DFT results

Task: estimate the r2SCAN meta-GGA result for zinc-blende BP in F-43m (+2% uniaxial strain along [110], other dimensions held).
Answer: E_strained − E_unstrained 5.676 meV atom⁻¹ and uniaxial stress (+ tensile, − compressive) 7.862 GPa